Computed values

We ran DFT-r2SCAN on LaAg2Al2 in P4/nmm and found that its stiffness matrix element C11 is 132 GPa, its stiffness matrix element C12 is 45.0 GPa, its stiffness matrix element C13 is 70.1 GPa, its stiffness matrix element C33 is 109 GPa, its stiffness matrix element C44 is 44.0 GPa and its stiffness matrix element C66 is 28.9 GPa.
We ran r2SCAN+rVV10 on the rubidium cobalt titanium telluride RbCoTiTe₃ in P2₁/m and found that its electric field gradient Vzz at Rb is -3.27 ×10²¹ V/m², its EFG asymmetry (Rb) is 0.05, its Rb NQCC (absolute value) is 10.6 MHz, its highest NQR transition frequency for Rb is 5.28 MHz, its electric field gradient Vzz at Co is 3.13 ×10²¹ V/m² and its EFG asymmetry (Co) is 0.62.
We ran r2SCAN+rVV10 on Y₂SiTe in R3̄m and found that its mean Bader atomic volume of yttrium is 16.5 Å³, its mean Bader atomic volume of silicon is 35.5 Å³ and its mean Bader atomic volume of tellurium is 40.5 Å³.
When Co₃NiRh₄ intermetallic in I4/mmm is calculated with DFT-r2SCAN, the reflectance at 450 nm is 66 %, the reflectance at 550 nm is 68 %, the reflectance at 633 nm is 68 % and the reflectance at 650 nm is 68 %.
When C₁₀H₆O₆ in C2/c is calculated with r2SCAN+rVV10, the mean net atomic charge of C from Bader analysis is 0.53 e, the mean net atomic charge of H from Bader analysis is 0.32 e and the mean net atomic charge of O from Bader analysis is -1.20 e.
We ran DFT-r2SCAN on the lanthanum copper antimonide La₃Cu₃Sb₄ in I4̄3d and found that its electric field gradient Vzz at La is 4.65 ×10²¹ V/m², its EFG asymmetry (La) is 0.00, its La NQCC (absolute value) is 23.1 MHz, its highest NQR transition frequency for La is 4.96 MHz, its electric field gradient Vzz at Cu is -0.81 ×10²¹ V/m² and its EFG asymmetry (Cu) is 0.00.
When USeBr in P-1 is calculated with r2SCAN+rVV10, the total magnetic moment per atom is 1.00 μ_B/atom.
We ran r2SCAN+rVV10 on Cs2B2S7 in C2/c and found that its ΔHf is -0.80 eV atom⁻¹.
When the zinc iridium fluoride ZnIrF₆ in P3̄1c is calculated with DFT-HSE06, the calculated band-gap energy is 2.14 eV.
We ran r2SCAN+rVV10 on the sodium praseodymium holmium selenide Na₂PrHoSe₄ in P2/m (remark: 4f levels left out) and found that its calculated band-gap energy is 2.08 eV.
We ran r2SCAN shifted to the HSE06 gap on the strontium tin sulfide SrSnS₃ in Cmcm and found that its static index of refraction (electronic only) is 2.67, its clamped-ion dielectric permittivity ε(∞) is 7.15, its 589 nm refractive index is 2.92, its optical birefringence (λ → ∞) is 0.014, its Δn(589 nm) is 0.039 and its direct absorption onset at α = 1 μm⁻¹ is 1.42 eV.
When HfPtIn in P-62m is calculated with DFT-r2SCAN, the stiffness matrix element C11 is 259 GPa, the stiffness matrix element C12 is 128 GPa, the stiffness matrix element C13 is 123 GPa, the stiffness matrix element C33 is 198 GPa and the stiffness matrix element C44 is 88.9 GPa.
We ran DFT-r2SCAN on La2ZnGa2 in C2/m and found that its worst-axis ρ0λ is 35.8 ×10⁻¹⁶ Ω m² and its spin polarization P of the electric current is 22 %.
We ran r2SCAN+U on the barium uranium oxide Ba₂UO₄ in Pbam and found that its minimum U–O interatomic distance is 2.18 Å and its minimum Ba–O interatomic distance is 2.66 Å.
We ran DFT-r2SCAN on ThPt₂B₂C in I4/mmm and found that its density of states at the Fermi level is 0.43 per eV per atom.
We ran DFT-r2SCAN on Sr3Cu11 in Immm and found that its interband contribution to ε2 at 3 eV is 6.8 and its interband contribution to ε2 at 5 eV is 3.9.